Calculated properties

NbW2VS8 (Pmm2, #25) (+0.75% biaxial strain parallel to (010)) was studied in PBE+D3(BJ), where its lattice constant a equals 3.212 Å, its lattice constant b equals 11.85 Å, its lattice constant c equals 5.573 Å, its density equals 6.011 g/cm³, its mean distance to the nearest neighbour equals 2.395 Å and its shortest distance from V to its first shell of neighbours equals 2.358 Å.